Computed values

crystal, space group, theory, total magnetic moment per atom [μB/atom]
Ga2MgTe4, I-4, r²SCAN+rVV10, 0.00
Ti2BiNaO2F8, C2, r²SCANh, 0.00